Compound; Space group; Theory; Remark; Mean electron effective mass [electron masses]
Pb3MgSe2Te2; #160; PBEsol; -; 0.20
Rb2TaSCl5; I4mm; rev-vdW-DF2; doubtful; 1.49
NaY2AgSe4; #10; MS2; doubtful; 0.59
CaTa2O6; C2/m; PBEsol; -; 1.19
LiBS2; I-42d; vdW-DF2; -; 0.45
LiAsN2; #122; SOGGA11; -; 0.45
Ca2SnGeAs4; #82; HSE06; -; 1.40
CsClF; #139; LDA; -; 1.98
Hg3ZnSTe3; #160; r2SCAN; doubtful: the gap is so narrow that the bands may be inverted; 0.04
KIBr2; #194; r2SCAN; -; 0.72
Ag2CuAsSe4; I-4; HSE06; -; 0.08
MgIn2S4; I-42m; LDA; -; 0.18
Mg2CdZnS4; #38; r²SCAN+rVV10; -; 0.23
Zn4SSe2Te; #115; HSE06; -; 0.14
LiLaAg2P2; #164; r2SCAN; -; 0.23
Na8Se3O; #221; PBEsol; -; 0.24